a collision-limit estimate on ωB97M-V//PBE0-D3(BJ) run on gas-phase reaction Cu(thd)2 → Cu(thd) + thd, thd: 2,2,6,6-tetramethyl-3,5-heptanedionato (remark: not checked against measurements) finished: log10 of an upper bound on the high-pressure rate constant in s⁻¹ (200 °C) = -12.9, log10 of an upper bound on the high-pressure rate constant in s⁻¹ (300 °C) = -6.8, log10 of an upper bound on the high-pressure rate constant in s⁻¹ (400 °C) = -2.6